AlPBr4Cl4 (P-43m, No. 215) / r²SCAN+D4 / computed direct band gap 2.83 eV
antimony triiodide (SbI3) (C2/m, No. 12) / HSE06 / computed direct band gap 2.38 eV; vs expt.: SbI3 (R-3): band gap 2.2 eV
CuBi2CsS4 (Cmc21, No. 36) / HSE06 / computed direct band gap 1.27 eV / computed band gap with SOC 0.64 eV
rubidium silanide (RbSiH3) (R3m, No. 160) / HSE06 / computed direct band gap 3.74 eV
ThLa2O5 (R-3m, No. 166) / HSE06 / computed direct band gap 5.69 eV
InAlS3 (Cc) / HSE06+D3 / computed direct band gap 3.19 eV / density 3.47 g/cc / signed distance to the hull of all other phases (positive above) 67 meV/atom
ZrLi2Te3 (C2/m, No. 12) / HSE06 / computed direct band gap 1.06 eV
RbSrAs (Pnma) / HSE06 / computed direct band gap 1.89 eV
rubidium carbodiimide (Rb2CN2) (C2/m, No. 12) / HSE06 / computed direct band gap 4.31 eV
Au2Sr4BaO8 (I4/mmm, No. 139) / HSE06 / computed direct band gap 3.02 eV
ReLiN2 (P63/mmc, No. 194) / r²SCAN+rVV10 / computed direct band gap 2.47 eV
CuPN2 (I-42d, No. 122) / HSE06 / computed direct band gap 3.66 eV
beryllium oxide (BeO) (Pbam, No. 55) / HSE06 / computed direct band gap 9.35 eV; vs expt.: BeO (P63mc): band gap 10.59 eV (ground-state structure, not zinc-blende; at Γ)
Be2ThC2 (P-3m1, No. 164) / HSE06+D3 / computed direct band gap 0.71 eV / computed band gap with SOC 0.49 eV / density 7.94 g/cc / signed distance to the hull of all other phases (positive above) 221 meV/atom
GaSeCl (P63mc) / HSE06+D3 / computed direct band gap 3.40 eV / density 4.05 g/cc / signed distance to the hull of all other phases (positive above) 8 meV/atom; vs expt.: GaSeCl (phase not stated): density 3.54 g/cm³
PaBiO4 (R-3m, No. 166) / HSE06 / computed direct band gap 4.30 eV